First-principles data

* amorphous-phase WO$_{3}$, reaction W-O + NH3 → W-NH2 + H-O of one molecule with one W-O bond, final state, r(W–O) = 1.83 Å before reaction, one bond chosen for a low product energy, attacked WO_6, leaving OW_2, angle to the bond 112°: r2SCAN+rVV10 (remark: a learned potential made the glass; other bonds change too; its cells are open ones, with large voids; the attacked bond doesn't fully break) W···O separation of the attacked centre and the leaving atom 2.02 Å, internuclear distance r between the attacked tungsten and the nitrogen of the attacking molecule 1.92 Å, distance between the N of the molecule and the transferred H 2.50 Å, O···H distance (leaving atom to transferred atom) 0.98 Å